Simulation summary

When Ag6Ca3SrGe2 in R3m, no. 160 is calculated with r2SCAN, the density of electronic states g(E) within roughly 0.4 eV on either side of the Fermi level is 0.419 states/eV per atom.

When GaSc2YN4 in Cmmm, no. 65 is calculated with r2SCAN, the lattice parameter a is 6.338 Å, the b-axis lattice constant is 9.279 Å, the c is 3.205 Å, the D_calc is 5.366 g/cc, the mean nearest-neighbour distance is 2.231 Å and the shortest center-to-vertex distance in the Ga coordination polyhedron is 2.167 Å.

We ran PET-OMAD-S (machine-learned potential) on CdCu2GeTe2Se2 in C2, no. 5 and found that its shear modulus (VRH average) is 20.44 GPa, its Hill Young's modulus E_H is 54.71 GPa, its ν_VRH is 0.338, its longitudinal sound velocity v_l (polycrystalline) is 3.742 km s⁻¹, its transverse sound velocity v_t of the polycrystalline aggregate is 1.851 km s⁻¹ and its Debye temperature derived from elastic moduli is 210.9 K.

When TiZn6O8 in Fm-3m, no. 225 is calculated with PBEsol+U, the calculated minimum direct band gap is 1.744 eV.